According to PBE, YGeI [P-3m1] (compare: mixture) has a volume per atom (PBE) of 32.68 A^3/atom and a formation energy (DFT-PBE) of -0.992 eV/atom.
At the PBE level, Be1 Ca1 Ge1 [#129] (compare: mixture) shows a volume per atom (PBE) of 18.79 A^3/atom and a formation energy (DFT-PBE) of -0.377 eV/atom.
According to PBE, PdHgPb [F-43m] (compare: mixture) has a volume per atom (PBE) of 24.58 A^3/atom and a formation energy (DFT-PBE) of -0.149 eV/atom.
At the PBE level, Ga4 Nb1 Ni5 [#194] (compare: mixture) shows a volume per atom (PBE) of 12.98 A^3/atom and a formation energy (DFT-PBE) of -0.362 eV/atom.
According to PBE, ordered Ta0.5Nb0.5B2 [#47] (compare: mixture) has a volume per atom (PBE) of 9.25 A^3/atom and a formation energy (DFT-PBE) of -0.696 eV/atom.
At the PBE level, Pd2 Sb1 Y1 [#225] (compare: elements) shows a volume per atom (PBE) of 19.83 A^3/atom and a formation energy (DFT-PBE) of -0.853 eV/atom.
At the PBE level, Li2 Tl5 Tm1 [#123] (compare: mixture) (remark: 4f levels left out) shows a volume per atom (PBE) of 24.36 A^3/atom and a formation energy (DFT-PBE) of -0.177 eV/atom.
At the PBE level, Cu1 Ge2 P2 [#141] (compare: mixture) shows a volume per atom (PBE) of 20.01 A^3/atom and a formation energy (DFT-PBE) of -0.050 eV/atom.